DFT results

Compound & Space group & System & Functional & Remark & Average transverse strain [%] \\
\hline
MoVS2Te2 & #156 & +1.5% uniaxial strain along [1-100] & PBE+D3(BJ) & - & -0.271 \\
BaPbZr2O6 & #123 & +3% uniaxial strain along [110] & DFT-PBEsol & - & -0.808 \\
Mg8S7Se & #156 & -1% uniaxial strain along [0001] & DFT-PBEsol & - & 0.302 \\
anatase-type ZrO2 & #141 & -1% uniaxial strain along [001] & DFT-PBEsol & - & 0.324 \\
Zn2HfSnO6 & #146 & -0.5% uniaxial strain along [11-20] & DFT-PBEsol & - & 0.177 \\
Hf2Mo2CN3 & #187 & -3% uniaxial strain along [11-20] & DFT-PBEsol & - & 0.699 \\
In4GaPAs4 & #160 & -2.4% uniaxial strain along [0001] & DFT-PBEsol & - & 0.600 \\
tetragonal BaTiO3 & #99 & -3% uniaxial strain along [001] & DFT-PBE & - & 0.660 \\
RbNaHI & P4mm & -1% uniaxial strain along [001] & DFT-PBE & - & 0.153 \\
CuRu2P2I2 & #216 & +0.5% uniaxial strain along [111] & DFT-PBE & doubtful & -0.096 \\
In3B3P5As & #156 & -2% uniaxial strain along [0001] & DFT-PBE & - & 0.504 \\
ZrWTe8 & #89 & +0.8% uniaxial strain along [110] & DFT-PBEsol & - & -0.175 \\
RuNi6Al & #123 & -0.8% uniaxial strain along [110] & DFT-PBE & - & 0.314 \\
GeS2 & I-42d & +1% uniaxial strain along [110] & DFT-PBE & - & -0.216 \\
PdNi2 & #71 & +0.75% uniaxial strain along [001] & DFT-PBE & doubtful & -0.286 \\
Ni6GaSi & #123 & +2% uniaxial strain along [110] & DFT (LDA) & - & -0.632 \\
MgZrBi2 & #166 & +0.5% uniaxial strain along [0001] & DFT-PBEsol & - & -0.201 \\
Co3PtNi3 & #160 & +1% uniaxial strain along [0001] & DFT-PBEsol & - & -0.208 \\
TiO2 (anatase) & - & -1.5% uniaxial strain along [001] & DFT-PBE & - & 0.444 \\
Cs2AgSbI6 & P4/mmm & -1.5% uniaxial strain along [110] & DFT-PBE & - & 0.567 \\
hexagonal MoTe2 & - & +2.4% uniaxial strain along [1-100] & rVV10 & - & -0.549 \\
NiPd & P-3m1 & -1.5% uniaxial strain along [1-100] & DFT-PBE & - & 0.543 \\
SnO2 & #87 & +0.8% uniaxial strain along [001] & DFT-PBE & - & -0.255 \\
CdZnSn2O6 & #146 & +0.75% uniaxial strain along [0001] & DFT-PBEsol & - & -0.164 \\